DFT results

When rutile GeO2 (pressurized to 2.5 GPa) is calculated with PBEsol, the a-axis length is 4.406 angstrom, the c is 2.882 angstrom, the D_calc is 6.211 g/cm3 and the average distance from each atom to its closest neighbor is 1.881 angstrom. In experiments on GeO2 (argutite (tetragonal), P42/mnm) at ambient pressure, a = 4.395, c = 2.852 Å. In experiments on GeO2 (rutile, P42/mnm) at ambient pressure, the density is 6.2777 g/cm³ (298 K, X-ray density).